Computed values

According to DD-PBE0 on HSE06 geometries, N on Ge's site next to a vacancy of Ge in diamond-cubic Ge in Fd-3m (at the measured lattice, charge 0, spin 1/2, about Cs symmetry, nucleus: Ge with 4 Ge at 2.45 to 2.47 Å, 2.47 Å from the atom with the most spin, mean of 2 alike) (remark: probably depends on the cell's size; sensitive to the k-mesh; rough, as it's sensitive to the k-mesh; the isotropic part lacks core polarization) has a ⁷³Ge Fermi contact hyperfine interaction of -6.68 MHz and a uniaxial part (A∥ − A_iso)/2 of the Ge-73 hyperfine tensor of -2.11 MHz.
According to DD-PBE0 on HSE06 geometries, Al_{Ge}-N_{O} in α-quartz GeO2 (charge +1, spin 1/2, about C1 symmetry, nucleus: Ge with 4 O at 1.72 to 1.88 Å, 2.92 Å from the atom with the most spin) (remark: the isotropic part lacks core polarization) has a ⁷³Ge Fermi contact hyperfine interaction of 4.90 MHz and a uniaxial part (A∥ − A_iso)/2 of the Ge-73 hyperfine tensor of -0.24 MHz.